Simulation summary

DFT-HSE06 run on gold sulfide (Au2S) [Pn-3m, no. 224], uniaxially strained by +1.6% along [111] finished: calculated smallest direct gap = 2.997 eV, E_strain = 0.454 meV/atom, tension-positive uniaxial stress = 0.374 GPa
DD-r²SCANH+SOC run on Li2Ga2Se3Te [C2, no. 5], biaxially strained by -1% in the (010) plane finished: calculated smallest direct gap = 3.345 eV
revPBE0 run on SrPdH6 [R-3m] finished: calculated smallest direct gap = 4.256 eV
sX-LDA run on wurtzite MgTe, 3 GPa finished: calculated smallest direct gap = 3.402 eV [expt.: MgTe (β, wurtzite, P63mc) at ambient pressure: band gap = 3.49 eV (direct)]
evGW@r²SCAN run on lithium cadmium lead oxide (Li2CdPbO4) [I-42m, no. 121] finished: calculated smallest direct gap = 2.542 eV
DD-r²SCANH run on sodium gold telluride (Na3AuTe2) [R-3c, no. 167] finished: calculated smallest direct gap = 3.722 eV
DFT-HSE06 run on HfGeSi2O8 [Immm, no. 71] finished: calculated smallest direct gap = 4.481 eV
optB88-vdW run on Al7P4Sb3 [R3m] finished: calculated smallest direct gap = 0.473 eV